When an ordered monolayer of the phosphonic acid C18H39O3P (R-PO(OH)2 → RPO3H* + ½ H2, R = octadecyl) on Ir(111) (clean surface) (packing density 5.24 molecules/nm², 1 per supercell) is calculated with rev-vdW-DF2, the total number of gauche linkages in the tails is 0 per cell, the number of adsorbate–surface bonds averaged over the molecules is 2 per molecule and the mean O_ads–Ir_surf bond length is 2.16 angstrom.
We ran rev-vdW-DF2 on an ordered monolayer of the sulfonic acid C12H26O3S (R-SO3H → RSO3* + ½ H2, R = dodecyl) on adsorbate-free NiAl(110) (packing density 3.46 molecules/nm², 2 per supercell) and found that its total number of gauche linkages in the tails is 0 per cell, its number of adsorbate–surface bonds averaged over the molecules is 2 per molecule and its mean O_ads–Al_surf bond length is 1.92 angstrom.